Formula; Space group; Case; Functional; Result
CrCaOS; Cmc2₁, No. 36; -; PBEsol; "density of states N(E) averaged over approximately EF ± 0.4 eV 0.561 states/eV per atom; G_VRH 27.91 GPa; E_Hill 74.63 GPa; maximum local spin moment 2.427 Bohr magnetons; polycrystalline Poisson's ratio ν (Hill average) 0.337; longitudinal sound velocity vl (polycrystalline) 5.646 km s⁻¹"
Cd₂CuZnO₄ (cadmium copper zinc oxide); P4̄2m, No. 111; -; PBEsol; "density of states N(E) averaged over approximately EF ± 0.4 eV 0.416 states/eV per atom; spin polarization near the Fermi level -24.28 %; G_VRH 16.20 GPa; E_Hill 45.24 GPa; ω_max(Γ) of the simulation cell 521.7 1/cm; maximum local spin moment 0.571 Bohr magnetons"
Ag₁₀InSn intermetallic; C2/m, No. 12; ε_biax = -1.5% in the (001) plane; r2SCAN+SOC; density of states N(E) averaged over approximately EF ± 0.4 eV 0.280 states/eV per atom
HfNbSn intermetallic; Fmm2, No. 42; -; optB88-vdW; "density of states N(E) averaged over approximately EF ± 0.4 eV 0.841 states/eV per atom; energy relative to the composition-weighted average of Nb₂Sn and Hf₂Sn in their I4/mmm forms 3.475 meV/atom"